r2SCAN on HSE06 geometries run on anatase TiO₂ in I4₁/amd, Ni substituting for Ti (Ni_Ti), charge +2, spin 1, about C2 symmetry, nucleus: Ti with 6 O at 1.87 to 2.37 Å, 2.37 Å from the atom with the most spin, mean of 2 alike (remark: hardly checked against measurements for such a metal; a lower, rearranged state exists; in a test radical the isotropic part was over 25% off the all-electron value) finished: ⁴⁷Ti isotropic hyperfine coupling constant = 0.95 MHz, dipolar hyperfine constant T for ⁴⁷Ti (A∥ = a_iso + 2T) = -0.05 MHz
PBEsol on HSE06 geometries run on tetragonal SrTiO₃ in I4/mcm, Os substituting for Ti (Os_Ti), charge 0, spin 1, about C1 symmetry, nucleus: Ti with 6 O at 1.89 to 2.02 Å, 3.94 Å from the atom with the most spin (remark: hardly checked against measurements for such a metal; some of the distortion may be the host's own) finished: ⁴⁷Ti isotropic hyperfine coupling constant = 1.21 MHz, dipolar hyperfine constant T for ⁴⁷Ti (A∥ = a_iso + 2T) = -0.17 MHz